DFT results

According to DFT (PBEsol), HfPdGa2 (space group P4/mmm, #123) has an elastic stiffness constant C13 of 104.4 GPa, an elastic stiffness constant C33 of 198.6 GPa, an elastic stiffness constant C44 of 75.34 GPa, a polarization-averaged intraband plasma energy of 5.759 eV, an intraband plasma frequency ωp (E ∥ ab) of 6.008 eV and a Drude plasma energy ħω_p along the c axis of 5.224 eV. At the DFT (PBEsol) level, NiCuAs2 (space group P-3m1, #164) shows an elastic stiffness constant C13 of 81.68 GPa, an elastic stiffness constant C33 of 217.2 GPa, an elastic stiffness constant C44 of 41.63 GPa, a ν (Hill average) of 0.360, a longitudinal sound speed in the polycrystalline material of 4.876 km/s and a polycrystalline transverse sound velocity of 2.279 km/s.